compound & symmetry & system & method & remark & result \\
\hline
SrCaO2 & P4/mmm & 3 + 3 superlattice & r2SCAN & - & crystal density 4.229 g cm⁻³; avg. NN distance r_NN 2.421 Å; lattice parameter a 3.546 Å; c-axis lattice parameter 14.96 Å; average distance from Sr to its 6 nearest neighbors 2.539 Å; average distance from Ca to its 6 nearest neighbors 2.467 Å \\
InAl4AsPSb3 & Cm & - & PBEsol & - & B_0 59 GPa \\
Ti4AlSiC2 & P-6m2 & - & PBEsol & without LO-TO splitting & highest-frequency Γ mode without LO–TO splitting 657 1/cm \\
SrMo2O4 & I4_1/amd & - & LDA+U & - & net magnetic moment μ 0.00 Bohr magnetons per atom \\
Co2RhAl & P4/mmm & - & PBEsol+DMFT & - & max. long-lived d moment (PM state) 0.976 μ_B; maximum short-time (τ = 0) d-shell moment 1.657 μ_B; quasiparticle mass renormalization 2.612 \\
CaAg4P2 & Cmmm & -1.6% biaxial strain in the (001) plane & PET-MAD-S 1.6 (machine-learned potential) & - & lowest Γ-point phonon frequency excluding acoustic modes (imaginary reported as negative) 71.30 1/cm \\
IrB & P63/mmc & - & MS-PBEl & - & volume per atom 10.3 Å³ per atom \\
TlHCl & I4/mmm & - & r2SCAN & doubtful: two programs disagree under PBEsol & lowest Γ-point phonon frequency excluding acoustic modes (imaginary reported as negative) 26.13 1/cm; signed birefringence (n_ε − n_ω) -0.206 \\